First-principles data

V8Mo4Cr (space group C2/m) by DFT (PBEsol) => lowest optical phonon at the zone centre (negative if imaginary) 88.69 cm⁻¹
YMn4Si2 (space group Cmmm) by DFT (PBEsol) => lowest optical phonon at the zone centre (negative if imaginary) 158.7 cm⁻¹
CaPtH4 (space group Immm) by PET-MAD-S 1.6 (machine-learned potential) => lowest optical phonon at the zone centre (negative if imaginary) 88.33 cm⁻¹
CaMgSc2Zn4 (space group R-3m) by SevenNet-0 (machine-learned potential) => lowest optical phonon at the zone centre (negative if imaginary) 67.91 cm⁻¹
Pd2PtGe2 (space group Cmc2_1) by PET-MAD-S 1.6 (machine-learned potential) => lowest optical phonon at the zone centre (negative if imaginary) 40.82 cm⁻¹
HfNbPd (space group P4/nmm) by DFT (PBEsol) => lowest optical phonon at the zone centre (negative if imaginary) 62.81 cm⁻¹
BaCuAlSi2 (space group I-4m2) by PET-MAD-S 1.6 (machine-learned potential) => lowest optical phonon at the zone centre (negative if imaginary) 60.96 cm⁻¹
Y2Sc3 (space group I4/mmm) by DFT (PBEsol) => lowest optical phonon at the zone centre (negative if imaginary) 81.71 cm⁻¹